We ran GGA-PBE on HfTiN2 (P-6m2) (remark: without LO-TO splitting) and found that its highest-frequency Γ mode without LO–TO splitting is 666 1/cm.